Calculated properties

compound & symmetry & case & method & result \\
\hline
Co$_2$Ni$_2$Si$_7$W & R3m & ε$_{biax}$ = +1% in the (0001) plane, all other strains zero & DFT-PBEsol & mean nearest-neighbour (NN) spacing 2.325 angstrom; minimum first-shell coordination distance d$_{min}$ of W 2.347 angstrom; distance from tungsten to the furthest atom in its first coordination sphere 2.743 angstrom \\
MoSe$_4$W & - & atomically thin sheet & DFT-PBEsol & ionization potential 5.0 eV \\